α-cristobalite SiO₂(101) with 4.9 Q3 silanols (single Si-OH) per nm², reaction O-SiMe3* + SiH2Cl2 → O-SiH2Cl* + SiMe3Cl (inhibitor's displacement; following O-H* + SiMe3(NMe2) → O-SiMe3* + HNMe2; the grafted Si is bonded to one O of the surface), 1.63 nm² cell / RPBE//r²SCAN+rVV10 (remark: not checked against measurements) / adsorption energy before reaction (negative if bound): 0.23 eV / reaction energy (from the separated reactants to the separated products, at the best site found): -0.18 eV
Si(111), with one H on each top Si atom, etch step (*Si)3Si• + SF6(g) → (*Si)3SiF + SF5(g) (the dangling bond taking F from SF6), 1.15 nm² cell / HSE06-D3(BJ)//r²SCAN+rVV10 with a ωB97M-V cluster correction (remark: not checked against measurements) / adsorption energy before reaction (negative if bound): -0.17 eV / reaction energy (from the separated reactants to the separated products): -1.40 eV / reaction energy (from the separated reactants to the adsorbed products, before desorption): -1.66 eV / desorption energy of the gaseous product: 0.26 eV
clean (001) surface of silicon with 2×1 periodicity, reaction Si3H8(g) → SiH(SiH3)2* + H* (dissociative adsorption; SiH(SiH3)2 goes to the Ge atom and H to the Si atom) at the two atoms of one dimer (bare Si and bare Ge), 2.36 nm² cell / rev-vdW-DF2//r²SCAN+rVV10 (remark: not checked against measurements) / adsorption energy before reaction (negative if bound): -0.83 eV / reaction energy (from the separated reactants to the product): -2.22 eV
β-Si3N4(0001) with 6.0 NH2 and 6.0 NH per nm², etch step (*N)2(*NH)Si(OH) + HF(g) → (*N)2SiF(OH)···*NH2 (HF adding across the Si-N back bond (to *NH)), 1.50 nm² cell / RPBE//r²SCAN+rVV10 (remark: not checked against measurements) / adsorption energy before reaction (negative if bound): -0.44 eV / reaction energy (from the separated reactants to the product): 0.99 eV